Simulation summary

compound  symmetry  case  method  remark  result
near-interface V_S–Cl defect in an a-Al2O3/ML MoS2 stack  -  distance to interface 1 = 1.5 Å, in 1L-MoS2  r2SCAN+rVV10  one site in one model; shallow levels aren't counted  stable charge state with the Fermi level at the VBM of monolayer MoS2 1 e; charge state with the lowest formation energy for EF at the CBM of ML MoS2 0.00 e
silicon  -  sulfur-nickel pair (S(Si)–Ni(i)), most stable geometry for each charge state  DFT-HSE06  -  defect level E(+2/+1) − Ev, hydrostatic strain with ΔV/V₀ = -1.5% 0.469 eV; defect level E(+2/+1) − Ev, hydrostatic strain with ΔV/V₀ = +1.5% 0.472 eV; ε(+2/+1) − E_VBM at -2% (001) biaxial strain, lowest-energy orientation 0.311 eV; ε(+2/+1) − E_VBM at +2% (001) biaxial strain, lowest-energy orientation 0.260 eV; thermodynamic transition level (+2/+1) relative to the valence band maximum, uniaxial stress along [110] giving -1% strain, energetically preferred orientation 0.382 eV; thermodynamic transition level (+2/+1) relative to the valence band maximum, uniaxial stress along [110] giving +1% strain, energetically preferred orientation 0.402 eV
the aqueous cleavage of the Sn-O bond of Sn(OH)3-OGa(OH)2(H2O) (a cluster model of an oxide of In, Ga, Zn or Sn, such as IGZO or ITO) by HCl  -  3 further explicit waters, etchant at 1 mol/L, its parts already together, a path on which the metal first binds the new group  ωB97M-V/SMD//B3LYP-D4  this method missed its lab check; includes the metal's uptake of water; the metal may hold too few waters; forms with a further bridge, which can be much lower, were left out  electronic energy of the Sn–Cl bond-forming first transition state with respect to the separated reactants -138.2 kJ mol⁻¹; electronic energy, with respect to the isolated reactants, of the intermediate with the bond unbroken and a new group other than H2O bound to the metal centre -192.2 kJ mol⁻¹; ΔE(TS2, Sn–O cleavage) relative to separated reactants -141.2 kJ mol⁻¹
the reaction SiHF2* → SiHF* + F* on Si-terminated ZrSi2(021) (axes c < a < b)  -  -  optB88-vdW//rev-vdW-DF2  the same calculation in rev-vdW-DF2 missed its lab check  transition-state energy relative to the adsorbed reactant 1.00 eV
beta-silicon nitride  -  boron-carbon pair (B(Si)–C(N)), 3-fold Si-coordinated N site, mean distance 1.74 Å, total magnetic moment 1 μB for q = -1 and 0 μB for q = -2, metastable configuration for q = -1  DFT-r2SCAN  the pair isn't bound at some charges; such values missed their lab check  luminescence band width at 0 K for capture of an electron by the defect with charge -1 0.60 eV; photoluminescence linewidth at 0 K for recombination of a valence-band hole with the defect in charge state -2 0.61 eV
a rearranged form of fluorinated hexagonal La2O3(0001), with F, after adsorbing 0.8 HF per nm²  -  1.20 nm² cell  r2SCAN+rVV10  a rebuilt layer, which a real surface needn't reach  mean net atomic charge (Bader) of added H with 1 O neighbors 0.55 e; mean length of the H-O bonds formed by added H with O coordination number 1 0.962 Å
Si/Ti-terminated C54-TiSi2(131) (axes a < b < c) with adsorbed cyclo[CH2CH2CH2CH2CH2]  -  -  r2SCAN+rVV10//rev-vdW-DF2  the same calculation in rev-vdW-DF2 missed its lab check  adsorption energy ΔE_ads (exothermic negative) -0.85 eV; reaction energy of formation from gaseous CH4 and gaseous H2 3.07 eV
bixbyite In2O3  Ia-3  Cr on In's site, charge +2, spin 1/2, on the In site with 6 O at a mean 2.19 Å, about C2 symmetry, nucleus: O with 1 Cr at 1.82 Å and 3 In at 2.32 to 2.36 Å, 1.82 Å from the atom with the most spin, mean of 2 alike  r2SCAN on HSE06 geometries  the sign means little, as η is near 1  ¹⁷O quadrupole coupling constant 3.42 MHz
B-on-Si substitution near the interface of a nitrided SiO2 layer on 4H-SiC(11-20)  -  interface 1, depth 1.9 Å on the 4H-SiC side  DFT-r2SCAN  one site in one model; the same calculation in HSE06 missed its lab check  (0/-1) charge transition level above the VBM of 4H-SiC 0.40 eV
monoclinic (P21/c) Hf0.5Zr0.5O2 with Si on 6.25% of the cation sites and Ce on 6.25% of the cation sites  -  stress-free, one quasi-random Hf14Zr14Si2Ce2O64 cell  DFT-r2SCAN  -  mean static dielectric constant at fixed strain 19.4; lowest principal clamped static permittivity ε^S 16.8; middle principal static relative permittivity at fixed strain 19.4; maximum principal static dielectric constant, strain-clamped 22.0
h-boron nitride  #194  boron-on-nitrogen antisite defect, at the measured lattice, charge -1, spin 1/2, about C3v symmetry, nucleus: N with 3 B at 1.44 to 1.45 Å, 3.27 Å from the atom with the most spin, mean of 3 alike  r2SCAN on HSE06 geometries  -  ¹⁴N quadrupole coupling constant e²qQ/h -0.12 MHz; Voronoi atomic spin population ρ 0.020 electrons
amorphous indium-gallium oxide (1:2 In:Ga)  -  O atom (neighbours Ga at 1.81 Å (which has 4 O), In at 2.05 Å (5 O), In at 2.22 Å (7 O)), undefected host, quenched structure no. 6, broadening width 1 eV, energies corrected to reproduce the experimental peak in ZnO  r2SCAN with a full core hole  such values missed their lab check; a learned potential made the glass  onset energy of the oxygen K-edge NEXAFS spectrum at the 0.25 Mb level 531.60 eV; absorption-weighted mean photon energy ⟨E⟩ at the O K edge from 528 to 548 eV 538.74 eV; location of the 1st of 4 maxima in the O K-edge absorption cross-section 533.7 eV; O K-edge absorption peak energy (2nd of 4 peaks) 535.9 eV; O K-edge XANES peak position (peak 3 of 4) 539.5 eV; energy of the 4th of 4 peaks in the oxygen K-edge X-ray absorption spectrum 546.1 eV